Simulation summary

Zr3TiO8 (P-43m); GGA-PBEsol (remark: without LO-TO splitting); ω_max(Γ) 725 1/cm
In₄BAs₅ (No. 160); r2SCAN+SOC; calculated bandgap 0.0 eV